Simulation summary

## Sc2PBi (R-3m), neutral H in an interstitial position, 28-atom cell, from the pure elements
MACE-MPA-0 (machine-learned potential) results
E_form: 0.42 eV

## Ni6ZnGa8 (R-3), neutral Ga vacancy (6-fold site), 30-atom cell
SCAN+rVV10 results
electronic density of states near the Fermi level (within about 0.4 eV): 0.404 states/eV per atom